According to PBE+D3(BJ), a neutral vacancy on the S sublattice in In4Te2SeS (P3m1) (32-atom cell, from the pure elements) has a formation enthalpy of 2.7 eV. At the SevenNet-0 (machine-learned potential) level, a neutral Cl antisite on the Li site in Na2Li4CdCl8 (I4/mmm) (30-atom cell, from the pure elements) (remark: doubtful: the cell, or its vacuum, may be too small for this result) shows a formation enthalpy of 4.0 eV.